HSE06 ΔSCF on r2SCAN geometries gives an In atom (with a share of the trapped electrons; neighbours O at 2.15, 2.19 and 2.33 Å; nearest metal In at 2.87 Å; 2.96 Å from the defect) at an O vacancy holding one H (charge -1; as H on metal; the missing O was bonded to 2 In, 1 Ga and 1 Zn; nearest metals Ga at 1.7 Å, Zn at 2.6 Å, In at 2.6 Å, In at 3.0 Å and Zn at 3.4 Å) in reduced-density amorphous InGaZnO4 (ρ = 4.75 g cm⁻³) (remark: not checked against measurements; a learned potential made the glass; it may ionize in a larger cell; metals trap two of the electrons, and in HSE06 such forms are almost never as stable as charge +1; includes a lasting rearrangement of the glass; without the cell's charged background, about 0.2 eV higher per unit of positive charge) an In 3d core-level binding energy shift relative to the In average in the defect-free film of -0.85 eV.